Simulation summary

formula & symmetry & case & method & remark & equilibrium Ea for Hf-vacancy-assisted diffusion from the ground-state site, Hf-rich [eV] & equilibrium activation energy for diffusion by the Hf vacancy mechanism, relative to its most stable site (B-rich limit) [eV] \\
\hline
hafnium diboride & P6/mmm & Co in solid solution, element-rich limits at μi = μi(pure element) or where a vacancy formation energy reaches zero, other compounds neglected & PBEsol on r2SCAN geometries & the same calculation in r2SCAN missed its lab check; may not be converged with the cell's size; this route is in doubt & 13.47 & 6.64 \\